Simulation summary

| compound | symmetry | case | method | remark | effective mass of electrons [m_0] |
|---|---|---|---|---|---|
| Au4ZnCdSi2Se8 | Pm | - | r2SCAN meta-GGA | doubtful | 0.37 |
| BaSnO2 | Pmmn | - | MS0 | doubtful | 0.95 |
| Al6SbPAs4 | Cm | - | PBEsol+D3 | doubtful | 0.31 |
| Ba6SbAsCl2Br4 | I4/mmm | - | TM | - | 0.39 |
| BaCa4Te2Se3 | Cm | - | DFT (PBEsol) | doubtful | 0.37 |
| Sr6TiMnSn2O14 | Amm2 | - | DFT (PBEsol) | - | 0.69 |
| Fr2Ag4Cu2Te3S | Cm | - | DFT (PBEsol) | - | 0.53 |
| Zn2Cr3AlSe8 | R-3m | - | r2SCAN meta-GGA | doubtful | 0.47 |
| Mg5Se4Te | I-4m2 | - | WC | - | 0.19 |
| W2S3Se | Cm | - | rev-vdW-DF2 | doubtful | 0.53 |
| In2GaAlO6 | R-3 | - | MS0 | - | 0.25 |
| KCdFBr2 | P21/m | - | r2SCAN meta-GGA | - | 0.43 |
| Cd4Mg3ZnS2Te6 | Cm | - | DFT (PBEsol) | - | 0.12 |
| AgSeSTaO7 | Ama2 | - | rev-vdW-DF2 | doubtful | 1.16 |
| Rb2In2Se3S | Pm | - | r2SCAN meta-GGA | - | 0.18 |
| Sr4Po3S | Pm-3m | - | r2SCAN meta-GGA | - | 0.36 |
| YScC3N6 | Cm | - | GLLB-SC | - | 1.06 |
| InAl4N2P3 | R3m | - | HSE06 hybrid DFT | - | 0.17 |
| Cs2ThI2Br4 | I4/mmm | - | DFT (PBEsol) | - | 1.19 |
| Cd2Zn3S2Se3 | R3m | - | r2SCAN+D4 | - | 0.14 |
| CdSnSCl2 | Cmcm | - | TASK | - | 0.67 |
| MgV2Cl6 | C2/m | - | HSE12 | not the ground state; doubtful | 1.02 |
| GaSBr | Pmn21 | - | DFT-LDA | - | 0.29 |
| Ge3S2I2 | C2/m | freestanding sheet, 1 ML | r2SCAN meta-GGA | - | 0.16 |
| Al5P2Sb3 | Imm2 | - | DFT-LDA | - | 0.38 |
| Na2ScSbS4 | P2/m | - | SG4 | - | 0.82 |
| BiSbSi2O7 | C2 | - | vdW-DF-C09 | doubtful: it relaxed to a cell whose proportions differ from the given one's by over 8% | 0.57 |
| Ga2Al2AsSb3 | Cm | - | DFT (PBEsol) | - | 0.05 |
| Hf2SnS5Se | Cm | - | mTASK | - | 0.55 |
| KGaSe2 | C2/c | - | DFT (PBEsol) | doubtful | 0.24 |
| Br4ICl3 | Imm2 | - | rev-vdW-DF2 | - | 1.34 |
| Th3ZrN4I4 | I4mm | - | rev-vdW-DF2 | - | 1.09 |